Crystal	System	Theory	Remark	Result
one Zr atom on free-standing pristine monolayer 1T-SnS2	at the transition state for passing through	r²SCAN+rVV10	-	energy cost of deforming the sheet 6.73 eV
single He atom on free-standing single-layer 1H-WS<sub>2</sub> with a monovacancy in the upper S plane	at the maximum of the minimum-energy path through the sheet	r²SCAN+rVV10	-	substrate deformation energy 1.21 eV; total spin moment M<sub>s</sub> 0.00 Bohr magnetons
single Hf atom on suspended single-layer 1H-TaS<sub>2</sub> with one V_S in the top face	at the first-order saddle point of the penetration path	rev-vdW-DF2	-	energy cost of deforming the sheet 4.91 eV
K single atom + 2 V_Se2 (adjacent columns) in free-standing 1H-WSe<sub>2</sub> monolayer	at the first-order saddle point of the penetration path	r²SCAN+rVV10	-	energy cost of deforming the sheet 0.99 eV
one Cu atom on a free-standing pristine MoSe<sub>2</sub> monolayer with the trigonal prismatic 1H structure	at the first-order saddle point of the penetration path	r²SCAN+rVV10	-	energy cost of deforming the sheet 2.81 eV
single Pt atom on suspended pristine single-layer h-BN, 6% biaxial tension applied	at the first-order saddle point of the penetration path	r²SCAN+rVV10	-	energy cost of deforming the sheet 5.79 eV
one Ti atom on free-standing monolayer 1H-MoS2 with two S vacancies, one in each face and as close as they can be, at 6% biaxial tension	at the transition state for passing through	r²SCAN+rVV10	the saddle is unconfirmed	energy cost of deforming the sheet 1.14 eV
one Fe atom on free-standing monolayer 1T-SnS2 with two S vacancies, one in each face and as close as they can be	at the transition state for passing through	r²SCAN+rVV10	-	energy cost of deforming the sheet 2.70 eV
single Nb adatom on a free-standing pristine InSe monolayer	at the first-order saddle point of the penetration path	r²SCAN+rVV10	the highest hop lies on one face, not in the crossing	energy cost of deforming the sheet 4.25 eV
Pt single atom + 2 V_Se2 (adjacent columns) in free-standing 1H-MoSe<sub>2</sub> monolayer	at the first-order saddle point of the penetration path	r²SCAN+rVV10	-	energy cost of deforming the sheet 0.54 eV
one Ni atom on free-standing pristine monolayer 1H-MoS2, at 2% biaxial tension	at the transition state for passing through	r²SCAN+rVV10	-	energy cost of deforming the sheet 2.77 eV
lone zirconium atom on a free-standing one-layer 1H-MoS<sub>2</sub> membrane with a top-side S vacancy dimer	at the first-order saddle point of the penetration path	r²SCAN+rVV10	-	energy cost of deforming the sheet 5.35 eV
one Mg atom on unsupported monolayer hexagonal BN containing a Stone-Wales defect	at the first-order saddle point of the penetration path	r²SCAN+rVV10	the atom heals the defect	energy cost of deforming the sheet 1.46 eV
one Pd atom on free-standing monolayer h-BN with a divacancy	at the transition state for passing through	r²SCAN+rVV10	-	energy cost of deforming the sheet 1.10 eV
single Fe adatom on a free-standing pristine 1T-ZrS<sub>2</sub> monolayer	at the first-order saddle point of the penetration path	r²SCAN+rVV10	-	energy cost of deforming the sheet 2.44 eV
isolated Xe atom on a suspended pristine bilayer of hexagonal SiO<sub>2</sub>	at the maximum of the minimum-energy path through the sheet	r²SCAN+rVV10	-	substrate deformation energy 0.77 eV; total spin moment M<sub>s</sub> 0.00 Bohr magnetons
Y single atom + 2 V_S2 (adjacent columns) in free-standing 1H-WS<sub>2</sub> monolayer	at the first-order saddle point of the penetration path	r²SCAN+rVV10	-	energy cost of deforming the sheet 3.51 eV
Pd single atom + 2 V_Se2 (adjacent columns) in free-standing 1H-MoSe<sub>2</sub> monolayer	at the first-order saddle point of the penetration path	r²SCAN+rVV10	-	energy cost of deforming the sheet 0.46 eV
single Cu atom on suspended single-layer 1H-WSe<sub>2</sub> with one V_Se in the top face	at the first-order saddle point of the penetration path	r²SCAN+rVV10	the path crosses beside the opening	energy cost of deforming the sheet 2.65 eV
Co single atom + 2 V_Se2 (adjacent columns) in free-standing 1H-MoSe<sub>2</sub> monolayer	at the first-order saddle point of the penetration path	r²SCAN+rVV10	-	energy cost of deforming the sheet 1.72 eV
one Ir atom on a defect-free, freestanding hexagonal SiO<sub>2</sub> bilayer	at the first-order saddle point of the penetration path	r²SCAN+rVV10	the top is a crossing of two electronic states	energy cost of deforming the sheet 0.17 eV
one Bi atom on free-standing pristine monolayer InSe	at the transition state for passing through	r²SCAN+rVV10	-	energy cost of deforming the sheet 2.93 eV
Hf single atom + 21.8° 5/7 tilt GB (B-B bonds) in free-standing h-BN monolayer	at the first-order saddle point of the penetration path	r²SCAN+rVV10	an electronic state is unsure	energy cost of deforming the sheet 9.51 eV
Zr single atom on freestanding graphene with a one-hexagon pore whose 6 edge atoms are singly passivated by H	at the first-order saddle point of the penetration path	r²SCAN+rVV10	-	energy cost of deforming the sheet 2.20 eV
single Sn atom on suspended h-BN monolayer with a tetravacancy centred on one N whose 6 edge atoms are substituted by O	at the first-order saddle point of the penetration path	r²SCAN+rVV10	-	energy cost of deforming the sheet 0.20 eV
one Cr atom on a free-standing pristine WS<sub>2</sub> monolayer with the trigonal prismatic 1H structure	at the first-order saddle point of the penetration path	r²SCAN+rVV10	-	energy cost of deforming the sheet 5.26 eV
Ta adatom on free-standing 1L 1H-WS<sub>2</sub> with a V_W + 3V_S defect complex of adjacent sites, cut from the upper face	at the first-order saddle point of the penetration path	r²SCAN+rVV10	-	energy cost of deforming the sheet 1.26 eV
lone aluminum atom on a free-standing one-layer 1H-WSe<sub>2</sub> membrane with a top-side Se vacancy dimer	at the first-order saddle point of the penetration path	r²SCAN+rVV10	-	energy cost of deforming the sheet 3.66 eV
single Se atom on a pristine freestanding h-BN monolayer	at the maximum of the minimum-energy path through the sheet	r²SCAN+rVV10	bonds of the sheet break open	substrate deformation energy 11.94 eV; total spin moment M<sub>s</sub> 0.00 Bohr magnetons
Na adatom on free-standing 1L 1H-MoS<sub>2</sub> with a V_Mo + 3V_S defect complex of adjacent sites, cut from the upper face	at the first-order saddle point of the penetration path	r²SCAN+rVV10	-	energy cost of deforming the sheet 1.44 eV
one Cs atom on free-standing graphene with a divacancy whose 4 rim atoms are replaced by N	at the transition state for passing through	r²SCAN+rVV10	-	energy cost of deforming the sheet 4.98 eV
one Bi atom on a free-standing pristine TaS<sub>2</sub> monolayer with the trigonal prismatic 1H structure	at the first-order saddle point of the penetration path	rev-vdW-DF2	-	energy cost of deforming the sheet 6.31 eV